Simulation summary

## BaCu₆P₂ (P4/mmm, tetragonal), element: Cu
r2SCAN+rVV10 results
field gradient Vzz at Cu: -3.14 10²¹ V/m²
asymmetry η of the gradient at Cu: 0.99
quadrupole coupling of ⁶³Cu: 16.70 MHz
quadrupole resonance frequency of ⁶³Cu: 9.62 MHz